| crystal | space group | system | method | result |
|---|---|---|---|---|
| MoS2 | - | sheet, +1.2% biaxial strain in its plane | RPBE | lowest Γ-point phonon frequency excluding acoustic modes (imaginary reported as negative) 265.7 1/cm |
| TiNiSi2 | P4/mmm, tetragonal | -3% (001) biaxial strain | DFT (PBEsol) | lattice parameter a 3.662 Å; unit cell dimension c 3.590 Å; density 5.613 g/cm³; ⟨d_NN⟩ 2.564 Å; shortest Ti–neighbor distance in the first coordination shell 2.564 Å; longest center-to-vertex distance in the Ti coordination polyhedron 2.589 Å |
| MnFePtNi5 | Immm, orthorhombic | - | DFT (PBE) | cell volume per atom 12.0 Å^3/atom |
| Ge3Si2C7 | Cm | - | DFT (PBE) | lattice parameter a 18.45 Å; b-axis lattice constant 2.865 Å; unit cell dimension c 5.080 Å; density 4.456 g/cm³; ⟨d_NN⟩ 1.730 Å; conventional unit-cell parameter β 96.39 degrees |